Calculated properties

B3LYP-D4/C-PCM predicts that the second transition state in the aqueous cleavage of the Al-O bond of Al(OH)2(H2O)-OSi(OH)3 (a cluster model of a silicate of Al) by acetic acid (3 further explicit waters, etchant at 1 mol/L, a path on which the metal first binds the new group; at this point: H transfer) has a modulus of the imaginary frequency ω_i of 658 1/cm.
B3LYP-D4/C-PCM gives the first TS of the aqueous Sc(OH)F(H₂O)-OSc(OH)₂(H₂O) + HCl reaction (Sc-O bond breaking, cluster model of Sc₂O₃) (3 further explicit waters, etchant at 1 mol/L, its parts already together, a path on which the metal first binds the new group; at this point: Sc-Cl forms) a modulus of the imaginary frequency ω_i of 81 1/cm, an internuclear distance of the nascent Sc–Cl bond of 3.165 Å and a bond angle between the attacking and departing groups of 78 deg.